Calculated properties

At the r2SCAN+rVV10 level, monoclinic C₁₂H₁₂Cl₄Cu₂N₆ in C2/c shows a spacing between the uppermost valence band and the next one of like spin of 0.00 eV.

According to r2SCAN+U, monoclinic strontium cobalt oxide (Sr₃Co₂O₆) in C2/m has a Co 3d electron count per atom (filled states) of 6.9, a band center ε_3d − E_VBM of occupied Co states of -4.72 eV, an O 2p electron count per atom (filled states) of 5.2 and a band center ε_2p − E_VBM of occupied O states of -2.39 eV.

According to r2SCAN, orthorhombic rubidium magnesium oxide (Rb₂MgO₂) in Ibam has an effective electron mass in the a direction of 0.35 m0, a m_e* along c of 0.35 m0 and a m_e*[010] of 0.40 m0.

According to r2SCAN+U, cubic strontium cobalt hafnium oxide (Sr₂CoHfO₆) in Fm3̄m has a spacing between the uppermost valence band and the next one of like spin of 0.00 eV.